Calculated properties

Within the study of a defect (r2SCAN, against HSE06's band edges), the Li interstitial in β-MgMoO₄ is found to have a defect formation energy at mid-gap under the most favorable growth conditions of -0.09 eV and an interstitial E_f at E_F = E_g/2 (elemental chemical potential) of -2.56 eV. The Ag interstitial in SnNbO₄ (Cm) was studied in the study of a defect (r2SCAN, against HSE06's band edges), where its defect formation energy at mid-gap under the most favorable growth conditions equals 1.44 eV and its interstitial E_f at E_F = E_g/2 (elemental chemical potential) equals 1.44 eV.